Compound	Space group	Theory	Remark	Computed band gap [eV]
HoErLuYO₆	No. 73	DFT-r2SCAN	4f levels left out	4.34
CoGaS₃	No. 160	DFT-HSE06	-	2.03
Zn₂InNbN₄	No. 121	DD-r²SCANH with spin-orbit coupling	-	3.29
Sr₂La₂Sc₂GeSiO₁₂	No. 146	DFT-HSE06	-	6.01
Rb₂ScHfO₃N	No. 25	DFT-HSE06	-	3.80
GdMg₁₁FeSi₁₁O₃₆	No. 1	DFT-r2SCAN	-	1.57
Li₂Mo₃Se₄	No. 1	DFT-HSE06	-	2.04
CsLiZnAl₂Te₅	No. 17	HSE06+D3	-	2.07